Q: What does r²SCAN+U give for TlYPuCl6 in No. 163?
A: The unsigned quadrupole coupling constant (QCC) of Cl is 7.27 MHz and the maximum chlorine nuclear quadrupole resonance (NQR) frequency is 3.85 MHz.

Task: estimate the r2SCAN meta-GGA result for NaTl2GdF6 in No. 87.
Answer: occupation n_6s per Tl atom 1.9, centre of gravity of the occupied Tl 6s states with respect to the top of the valence band -1.84 eV, occupation n_6p per Tl atom 0.4, centre of gravity of the occupied Tl 6p states with respect to the top of the valence band -2.41 eV, occupation n_5d per Gd atom 1.0 and centre of gravity of the occupied Gd 5d states with respect to the top of the valence band -2.90 eV

Q: What does r²SCAN+rVV10 give for Sr2Bi2O2Te3 in No. 12?
A: The energy separation ΔE to the next valence band is 0.67 eV.

Q: What does r²SCAN+rVV10 give for ordered BeI1.5Cl0.5 in No. 8?
A: The nearest-neighbour Be–Cl distance is 2.03 Å and the nearest-neighbour Be–I distance is 2.42 Å.

Task: estimate the r2SCAN meta-GGA result for La6Zn2Ga in No. 69 (remark: metallic, and in good metals electrons carry most of the heat).
Answer: B/G 1.64, longitudinal wave speed c_L 3.28 km/s, shear-wave speed c_s 1.90 km/s, average sound velocity 2.11 km/s, Debye temperature (Θ_D) 201 K and minimum lattice thermal conductivity κ_min 0.40 W/m-K

Q: What does HSE06 hybrid DFT give for C15H19ClN2OS in No. 2?
A: The calculated VBM–CBM gap is 3.59 eV.

Q: What does r²SCAN+rVV10 give for C6H12N2O4 in No. 4?
A: The electron effective mass is 3.30 m_e.

Q: What does r²SCAN+rVV10 shifted to the HSE06 gap give for K2PaU2Se6 in C2/m?
A: The calculated onset energy in excess of the band gap E_g is 0.00 eV, the threshold energy for direct absorption of 10 per micrometer is 1.10 eV, the direct optical absorption coefficient α at λ = 589 nm is 8.3 per μm and the ideal solar conversion efficiency of a 0.5 micron thick PV cell without phonon-assisted absorption is 30.8 %.

Task: estimate the r2SCAN meta-GGA result for CaRh2In in No. 225.
Answer: heat of formation -0.48 eV per atom

Q: What does r²SCAN+rVV10 give for Rb2HgHfI6 in No. 148?
A: The ⟨V_Bader⟩(Rb) is 32.2 Å3, the ⟨V_Bader⟩(Hg) is 39.8 Å3, the ⟨V_Bader⟩(Hf) is 14.1 Å3 and the ⟨V_Bader⟩(I) is 50.0 Å3.

Task: estimate the r2SCAN meta-GGA result for Ta8W in No. 139.
Answer: reflectivity at 450 nm 44 %, reflectivity at 550 nm 41 %, reflectivity at 633 nm 47 % and reflectivity at 650 nm 50 %

Q: What does r2SCAN meta-GGA give for Y2RuGa in No. 123?
A: The electric field gradient V_zz at Y is 3.96 ×10²¹ V/m², the yttrium electric field gradient (EFG) asymmetry parameter is 0.36, the electric field gradient V_zz at Ru is -1.56 ×10²¹ V/m², the ruthenium electric field gradient (EFG) asymmetry parameter is 0.00, the unsigned quadrupole coupling constant (QCC) of Ru is 17.3 MHz and the maximum ruthenium nuclear quadrupole resonance (NQR) frequency is 5.20 MHz.

Task: estimate the r2SCAN meta-GGA result for Hf3Ti2Rh3 in No. 71.
Answer: net magnetic moment μ 0.00 μB/atom

Task: estimate the r2SCAN meta-GGA result for Y2MgGa2 in No. 127.
Answer: ⟨V_Bader⟩(Y) 18.1 Å3, ⟨V_Bader⟩(Mg) 13.4 Å3 and ⟨V_Bader⟩(Ga) 33.6 Å3

Task: estimate the r2SCAN meta-GGA result for CaHfRh in No. 129.
Answer: reflectivity at 450 nm 39 %, reflectivity at 550 nm 44 %, reflectivity at 633 nm 57 % and reflectivity at 650 nm 57 %

Task: estimate the r2SCAN meta-GGA result for ordered Hf0.5Ti0.5O2 in No. 18.
Answer: occupation n_5d per Hf atom 1.7, centre of gravity of the occupied Hf 5d states with respect to the top of the valence band -3.22 eV, occupation n_3d per Ti atom 1.9, centre of gravity of the occupied Ti 3d states with respect to the top of the valence band -3.10 eV, occupation n_2p per O atom 4.9 and centre of gravity of the occupied O 2p states with respect to the top of the valence band -2.22 eV